DFT results

| Crystal | Symmetry | Case | Functional | Result |
|---|---|---|---|---|
| Sb2SSeI2 | Pmn21 | -3% biaxial strain in the (001) plane | PBE+D3(BJ) | longest distance from I to its first shell of neighbours 3.154 Å; strain normal to the (001) plane 3.359 % |
| SrPbAsI | #25 | at p = 1.5 GPa | PBEsol | longest distance from I to its first shell of neighbours 3.137 Å; change in volume -6.694 % |
| SbSeI | #62 | -0.5% uniaxial strain parallel to [100] | PBE+D3(BJ) | longest distance from I to its first shell of neighbours 3.154 Å; mean transverse strain 0.130 % |
| CaMgAsI | #25 | (001) plane strained biaxially by +0.5% | PBEsol | longest distance from I to its first shell of neighbours 3.135 Å; strain normal to the (001) plane -0.718 % |
| CuFeI4 | #8 | (001) plane strained biaxially by -1.5% | rev-vdW-DF2 | longest distance from I to its first shell of neighbours 2.830 Å; strain normal to the (001) plane 1.105 % |
| ordered TiCl1.5I1.5 | #6 | +1.5% uniaxial strain parallel to [010] | PBE+D3(BJ) | longest distance from I to its first shell of neighbours 2.811 Å; mean transverse strain -0.272 % |
| In2ClI | Amm2 | -0.75% uniaxial strain along [010] | rev-vdW-DF2 | longest distance from I to its first shell of neighbours 3.321 Å; mean transverse strain 0.301 % |
| β-BiI | C2/m | +0.75% uniaxial strain along [100] | PBE+D3(BJ) | longest distance from I to its first shell of neighbours 3.129 Å; mean transverse strain -0.259 % |
| CsRbAg4I6 | #38 | - | PBEsol | longest distance from I to its first shell of neighbours 2.920 Å |
| CsGeI2Br | #47 | at p = 2 GPa | PBE | longest distance from I to its first shell of neighbours 2.998 Å; change in volume -9.136 % |
| SrCaPI | #25 | at p = 3 GPa | PBEsol | longest distance from I to its first shell of neighbours 3.211 Å; change in volume -9.988 % |
| ordered LaCl1.5I1.5 | #38 | +0.75% uniaxial strain parallel to [100] | PBE+D3(BJ) | longest distance from I to its first shell of neighbours 3.899 Å; mean transverse strain -0.169 % |
| Cs3La3Si2I4 | #9 | (001) plane strained biaxially by -0.5% | PBE | longest distance from I to its first shell of neighbours 3.807 Å; strain normal to the (001) plane 0.467 % |
| Cs2Pb2Cl3I3 | #25 | - | PBE | longest distance from I to its first shell of neighbours 3.302 Å |
| WAsI | #6 | (001) plane strained biaxially by -3% | r2SCAN+D3(BJ) | longest distance from I to its first shell of neighbours 2.836 Å; strain normal to the (001) plane 1.347 % |
| Au2BrI | Amm2 | +2% biaxial strain in the (010) plane | PBE+D3(BJ) | longest distance from I to its first shell of neighbours 2.693 Å; strain normal to the (010) plane -0.507 % |